Fm-3m CaTe(100) on F-43m YPtSb(110)
functional: r2SCAN+rVV10 with HSE06 band edges
valence band offset Ev(film) − Ev(substrate): -1.12 eV
conduction band offset Ec(film) − Ec(substrate): 0.259 eV

AgCuS(110)/La3TaO7(100) stack, coincidence cell 3
functional: r2SCAN+rVV10 with HSE06 band edges
valence band offset Ev(film) − Ev(substrate): 1.73 eV
conduction band offset Ec(film) − Ec(substrate): -2.07 eV